Computed values

hafnium ditelluride, ultrathin sheet by PBEsol => near-Fermi-level density of states (DOS, window half-width ≈ 0.2 eV) 0.245 states/eV per atom
hexagonal Zr3N (space group P6322), on the lattice of Zr3C by PBEsol => near-Fermi-level density of states (DOS, window half-width ≈ 0.2 eV) 0.651 states/eV per atom
monoclinic CoNiGeSi (space group P21/m), +2% biaxial strain in the (010) plane, other dimensions held by revPBE => near-Fermi-level density of states (DOS, window half-width ≈ 0.2 eV) 0.454 states/eV per atom, strain-induced change in total energy 10.93 meV/atom, avg. in-plane stress (+ = tension) 6.379 GPa
monoclinic Ni3Sn2Sb2 (space group C2/m), -1.5% uniaxial strain along [001] by PBE => near-Fermi-level density of states (DOS, window half-width ≈ 0.2 eV) 0.400 states/eV per atom
tetragonal MnFe (space group P4/mmm) by PBE (remark: doubtful) => near-Fermi-level density of states (DOS, window half-width ≈ 0.2 eV) 1.568 states/eV per atom, Fermi velocity averaged over the Fermi surface 3.060 10⁵ m/s
hexagonal WCrP2Cl2 (space group P-6m2) by LDA (VWN) => near-Fermi-level density of states (DOS, window half-width ≈ 0.2 eV) 0.825 states/eV per atom
hexagonal Mg2CrB6 (space group P6/mmm) by PBEsol (remark: doubtful) => near-Fermi-level density of states (DOS, window half-width ≈ 0.2 eV) 0.399 states/eV per atom
cubic Cu2NiAg (space group F-43m), at 10 GPa by PBEsol => near-Fermi-level density of states (DOS, window half-width ≈ 0.2 eV) 0.417 states/eV per atom, Fermi velocity averaged over the Fermi surface 6.261 10⁵ m/s
tetragonal SiGe2C (space group P-4m2), +1% uniaxial strain along [100] by optB88-vdW => near-Fermi-level density of states (DOS, window half-width ≈ 0.2 eV) 0.062 states/eV per atom, strain-induced change in total energy 0.905 meV/atom, uniaxial normal stress (compression negative) 1.663 GPa
titanium trichloride, ultrathin sheet, on the lattice of AlCl3 by LDA => near-Fermi-level density of states (DOS, window half-width ≈ 0.2 eV) 0.716 states/eV per atom, spin polarization ratio near the Fermi energy 98.87 %, largest local magnetic moment (spin contribution) 0.749 Bohr magnetons
cubic Au3Ga (space group Pm-3m) by SCAN => near-Fermi-level density of states (DOS, window half-width ≈ 0.2 eV) 0.342 states/eV per atom, Fermi velocity averaged over the Fermi surface 9.872 10⁵ m/s, Voigt–Reuss–Hill shear modulus 2.71 GPa, E_Hill 8.09 GPa, C11 149.3 GPa, C12 142.8 GPa
rhombohedral Pb4Ge5C (space group R3m), on the lattice of Sn4Ge5C by r2SCAN => near-Fermi-level density of states (DOS, window half-width ≈ 0.2 eV) 0.248 states/eV per atom
tetragonal SnCdS2 (space group P4mm), at 1.5 GPa by LDA (remark: doubtful) => near-Fermi-level density of states (DOS, window half-width ≈ 0.2 eV) 0.228 states/eV per atom
orthorhombic ordered TiVSi1.5Ge0.5 (space group Pmm2), +3% uniaxial strain along [001], other dimensions held by PBE => near-Fermi-level density of states (DOS, window half-width ≈ 0.2 eV) 0.689 states/eV per atom
NbSiC2 (space group P3m1) by WC => near-Fermi-level density of states (DOS, window half-width ≈ 0.2 eV) 0.383 states/eV per atom
monoclinic ordered Hf0.5Ti0.5B (space group P21/m), +0.5% biaxial strain in the (001) plane by AM05 => near-Fermi-level density of states (DOS, window half-width ≈ 0.2 eV) 0.513 states/eV per atom
hexagonal strontium digallide (space group P6/mmm), -1.5% uniaxial strain along [1-100] by SCAN => near-Fermi-level density of states (DOS, window half-width ≈ 0.2 eV) 0.393 states/eV per atom, Fermi velocity averaged over the Fermi surface 6.144 10⁵ m/s, strain-induced change in total energy 2.283 meV/atom, uniaxial normal stress (compression negative) -1.866 GPa
orthorhombic W2CoPt (space group Pmm2), at 2 GPa by WC => near-Fermi-level density of states (DOS, window half-width ≈ 0.2 eV) 0.569 states/eV per atom, Fermi velocity averaged over the Fermi surface 4.487 10⁵ m/s
FeCoB2 (space group P21/m), +1.6% biaxial strain in the (001) plane, other dimensions held by PBE => near-Fermi-level density of states (DOS, window half-width ≈ 0.2 eV) 0.653 states/eV per atom, spin polarization ratio near the Fermi energy -68.62 %, largest local magnetic moment (spin contribution) 1.153 Bohr magnetons, avg. in-plane stress (+ = tension) 10.16 GPa
rhombohedral Li2I3 (space group R-3c), on the lattice of Ag2I3 by PBEsol => near-Fermi-level density of states (DOS, window half-width ≈ 0.2 eV) 1.139 states/eV per atom
WMoN2 (space group P-3m1), -1.5% biaxial strain in the (0001) plane by PW91 => near-Fermi-level density of states (DOS, window half-width ≈ 0.2 eV) 0.453 states/eV per atom, Fermi velocity averaged over the Fermi surface 7.249 10⁵ m/s
tetragonal MnHg (space group P4/mmm), on the lattice of PdHg by PBEsol => near-Fermi-level density of states (DOS, window half-width ≈ 0.2 eV) 0.911 states/eV per atom, Fermi velocity averaged over the Fermi surface 4.106 10⁵ m/s, spin polarization ratio near the Fermi energy -60.41 %, Voigt–Reuss–Hill shear modulus 32.35 GPa, E_Hill 86.65 GPa, C11 118.8 GPa
cubic Mo2Ir (space group Fm-3m), on the lattice of Mo2Co by WC => near-Fermi-level density of states (DOS, window half-width ≈ 0.2 eV) 0.773 states/eV per atom, Fermi velocity averaged over the Fermi surface 4.730 10⁵ m/s
monoclinic VPtTe4 (space group P2/m), +4.5% shear strain between [100] and [010] by optB88-vdW => near-Fermi-level density of states (DOS, window half-width ≈ 0.2 eV) 0.617 states/eV per atom, spin polarization ratio near the Fermi energy 48.96 %, largest local magnetic moment (spin contribution) 1.840 Bohr magnetons
tetragonal VCoB2 (space group I-4m2), at 2.5 GPa by optB88-vdW => near-Fermi-level density of states (DOS, window half-width ≈ 0.2 eV) 0.497 states/eV per atom
orthorhombic Hf2Au3Ga3 (space group Amm2) by PBE => near-Fermi-level density of states (DOS, window half-width ≈ 0.2 eV) 0.499 states/eV per atom
Ni2CuIn (space group Amm2) by PBEsol => near-Fermi-level density of states (DOS, window half-width ≈ 0.2 eV) 0.466 states/eV per atom
tetragonal ordered Hf0.2Ti0.8N (space group I4/m), +3% uniaxial strain along [001] by PBE => near-Fermi-level density of states (DOS, window half-width ≈ 0.2 eV) 0.443 states/eV per atom, strain-induced change in total energy 13.17 meV/atom, uniaxial normal stress (compression negative) 13.74 GPa
TaWSe4, ultrathin sheet, +2% uniaxial strain in its plane, at right angles to a shortest lattice vector, other dimensions held by PBE => near-Fermi-level density of states (DOS, window half-width ≈ 0.2 eV) 0.519 states/eV per atom, strain-induced change in total energy 3.765 meV/atom, uniaxial stress (tension positive) 1.884 N/m
orthorhombic ZrGeSi (space group F222) by MS2 => near-Fermi-level density of states (DOS, window half-width ≈ 0.2 eV) 0.324 states/eV per atom
tetragonal LaMnRuSi2 (space group I-4m2), +1.5% uniaxial strain along [100] by r2SCAN => near-Fermi-level density of states (DOS, window half-width ≈ 0.2 eV) 0.313 states/eV per atom, spin polarization ratio near the Fermi energy 25.06 %, largest local magnetic moment (spin contribution) 3.116 Bohr magnetons
trigonal HfZrTiN3 (space group P3m1) by PBEsol => near-Fermi-level density of states (DOS, window half-width ≈ 0.2 eV) 0.338 states/eV per atom